Computed values

r2SCAN+U predicts that V(O)^0 in Mn2FeWO6 (space group No. 1) has a change in net magnetic moment per vacancy of 0.00 μB.
r2SCAN meta-GGA gives V(O)^0 in PdO2 (space group No. 164) a change in net magnetic moment per vacancy of 0.00 μB.
r2SCAN meta-GGA predicts that V(In)^0 in TlIn5S6 (space group No. 11) has a change in net magnetic moment per vacancy of 0.00 μB.
r2SCAN+U predicts that V(Ni)^0 in MgNi2O3 (space group No. 71) has a change in net magnetic moment per vacancy of 0.00 μB.
r2SCAN meta-GGA gives V(O)^0 in Sr2Ti6O13 (space group No. 12) a change in net magnetic moment per vacancy of 0.02 μB.
r2SCAN meta-GGA gives V(O)^0 in Sr2Mg(BO3)2 (space group No. 12) a change in net magnetic moment per vacancy of 0.00 μB.
r2SCAN meta-GGA predicts that V(Mg)^0 in AcMg6Au4 (space group No. 187) has a change in net magnetic moment per vacancy of 0.00 μB.
r2SCAN meta-GGA gives V(N)^0 in antiperovskite Fe3NiN a change in net magnetic moment per vacancy of 0.66 μB.
r2SCAN meta-GGA gives V(Bi)^0 in CaBi2O5 (space group No. 61) a change in net magnetic moment per vacancy of 1 μB.
r2SCAN+rVV10 predicts that V(Te)^0 in Bi3SbTe6 (space group No. 11) has a change in net magnetic moment per vacancy of 0.00 μB.
r2SCAN meta-GGA gives a neutral N vacancy in Hf5TiN6 (space group C2/m) a change in net magnetic moment per vacancy of 0.00 μB.
r2SCAN meta-GGA predicts that V(O)^0 in hexagonal InGaO3 (space group No. 194) has a change in net magnetic moment per vacancy of 0.00 μB.
r2SCAN meta-GGA gives V(Ni)^0 in FeNi2 (space group No. 71) a change in net magnetic moment per vacancy of -0.42 μB.
r2SCAN+rVV10 predicts that V(Zn)^0 in CeAgZnAs2 (space group No. 156) has a change in net magnetic moment per vacancy of 0.01 μB.
r2SCAN+rVV10 gives V(Cd)^0 in Hg2Cd3SeS4 (space group No. 8) a change in net magnetic moment per vacancy of 0.00 μB.
r2SCAN meta-GGA predicts that V(Hf)^0 in Hf2Rh3In2 (space group No. 166) has a change in net magnetic moment per vacancy of 0.00 μB.
r2SCAN+U predicts that V(O)^0 in MnSb2O6 (space group No. 150) has a change in net magnetic moment per vacancy of 0.00 μB.
r2SCAN+rVV10 gives V(Sb)^0 in Tb4Rh7Sb6 (space group No. 229) (remark: 4f moments left out) a change in net magnetic moment per vacancy of 0.00 μB.
r2SCAN+rVV10 gives a neutral S vacancy in β-SnS (space group Cmcm) a change in net magnetic moment per vacancy of 0.00 μB.
r2SCAN meta-GGA predicts that V(La)^0 in La2ZrSe5 (space group No. 62) has a change in net magnetic moment per vacancy of 0.00 μB.
r2SCAN meta-GGA gives a neutral O vacancy in layered perovskite Sr2RuO4 (space group I4/mmm) a change in net magnetic moment per vacancy of 0.85 μB.
r2SCAN+U predicts that V(Mo)^0 in wolframite-type MnMoO4 has a change in net magnetic moment per vacancy of 0.00 μB.
r2SCAN+U gives V(Fe)^0 in monoclinic Sr2FeWO6 a change in net magnetic moment per vacancy of 4 μB.
r2SCAN+U gives V(O)^0 in tetragonal Sr2NiWO6 a change in net magnetic moment per vacancy of 2 μB.
r2SCAN+rVV10 predicts that V(N)^0 in SrBe2N2 (space group No. 140) (remark: unsure) has a change in net magnetic moment per vacancy of 0.00 μB.
r2SCAN meta-GGA predicts that V(O)^0 in layered perovskite Ca3Ti2O7 has a change in net magnetic moment per vacancy of 0.00 μB.
r2SCAN+rVV10 predicts that a neutral Te vacancy in Ac2SnTe (space group I41/amd) has a change in net magnetic moment per vacancy of 0.00 μB.
r2SCAN meta-GGA gives V(N)^0 in ErTi4N6 (space group No. 63) (remark: 4f moments left out) a change in net magnetic moment per vacancy of 0.00 μB.
r2SCAN meta-GGA predicts that a neutral Hf vacancy in Hf3Si2 (space group P4/mbm) has a change in net magnetic moment per vacancy of 0.00 μB.
r2SCAN meta-GGA predicts that V(Ag)^0 in Ag6GeO4(SO4) (space group No. 141) has a change in net magnetic moment per vacancy of 0.00 μB.
r2SCAN meta-GGA gives V(Zn)^0 in chalcopyrite ZnSiAs2 (space group No. 122) a change in net magnetic moment per vacancy of 0.00 μB.
DFT (PBEsol) gives V(N)^0 in NaCl-type ThN a change in net magnetic moment per vacancy of 0.00 μB.